- rock-salt titanium(IV) carbide in Fm-3m, no. 225, (001) facet, thickness t = 8.6 Å: PET-OMAD-S (machine-learned potential) surface energy per unit area 1.99 J/m²; vs lab value: TiC (Fm-3m): mean surface energy 1.19 J/m² (face)
- InGaO3 in R-3, no. 148, (0001) facet, thickness t = 14.1 Å: PBEsol surface energy per unit area 1.18 J/m²
- B4N3P in Cm, no. 8, (010) facet, thickness t = 6.8 Å: r2SCAN surface energy per unit area 1.06 J/m²
- TiNbRu2 in P4/mmm, no. 123, (110) facet, thickness t = 4.3 Å: PW91 (remark: doubtful: it includes the strain energy of another functional's geometry) surface energy per unit area 2.08 J/m²